First-principles data

Task: estimate the r2SCAN+rVV10 result for NdPdI (neodymium palladium iodide) (space group P-3m1).
Answer: largest principal value of the lattice thermal conductivity tensor at 300 K from r²SCAN with van der Waals interactions 1.7 W m⁻¹ K⁻¹

Q: What does r2SCAN+D4 give for GaS2 (gallium sulfide) (space group P-1)?
A: The largest principal value of the lattice thermal conductivity tensor at 300 K from r²SCAN with van der Waals interactions is 11.6 W m⁻¹ K⁻¹.

Task: estimate the r2SCAN+rVV10 result for α-arsenic(III) selenide.
Answer: largest principal value of the lattice thermal conductivity tensor at 300 K from r²SCAN with van der Waals interactions 3.3 W m⁻¹ K⁻¹

Task: estimate the r2SCAN result for LaOBr (space group P4/nmm).
Answer: largest principal value of the lattice thermal conductivity tensor at 300 K from r²SCAN with van der Waals interactions 6.62 W m⁻¹ K⁻¹